Calculated properties

orthorhombic MoTiAs2 (space group Pmc21), -1% uniaxial strain along [001] / WC / average DOS within approximately ±0.2 eV of the Fermi level: 0.447 states/eV per atom
monoclinic Ni3Co4Ru (space group C2/m) / DFT-PBEsol / net spin moment: 1.1 μB per atom
triclinic C14H14Cl2N2OZn (space group P-1) / DD-RSH-CAM / calculated lowest direct bandgap: 4.401 eV
monoclinic TiCaGeO5 (space group C2/c) / DFT-HSE06 / enthalpy of formation: -2.8 eV per atom
tetragonal Ba4Ge3O10 (space group I4/mmm), on the lattice of Ba4Sn3O10 / DFT-HSE06 / calculated E_g: 1.2 eV
LaAg2Zn (space group C2/c) / DFT-r2SCAN (remark: doubtful: it includes the strain energy of another functional's geometry) / enthalpy of formation: -0.3 eV per atom
orthorhombic Cd4S3Se (space group Pmc21) / MS1 (remark: doubtful: it includes the strain energy of another functional's geometry) / enthalpy of formation: -0.6 eV per atom
rhombohedral VTa2WC3 (space group R3m) / optB88-vdW / average DOS within approximately ±0.2 eV of the Fermi level: 0.429 states/eV per atom